{"formula": "ordered Mg0.5Zn0.5O", "sg": "Cm, monoclinic", "case": "Mg-site Li (Li_Mg), under -2% of biaxial strain in the (10-10) plane, 25% Li", "xc": "DFT (LDA)", "remark": "doubtful", "net spin magnetization integrated over the cell [Bohr magnetons]": 0.000, "maximum spin magnetic moment on a single atom [Bohr magnetons]": 0.000}
{"formula": "ordered Si0.625Ge0.375", "sg": "P-43m, cubic", "xc": "DFT (PBE)", "volume [Å³ per atom]": 21.6}
{"formula": "ZnMg2Cl6", "sg": "C2/m, monoclinic", "case": "atomically thin sheet, 1 layer", "xc": "PBE+D3(BJ)", "ionization potential (IP) [eV]": 8.04}
{"formula": "ilmenite CdSnO3", "sg": "R-3", "lab value": "band gap 3.07 eV (ilmenite)", "xc": "hybrid DFT (HSE06)", "computed Eg [eV]": 2.80}